When the cubic indium nitride (110) surface (10.7 Å film) is calculated with DFT-PBE, the ionization potential is 5.21 eV.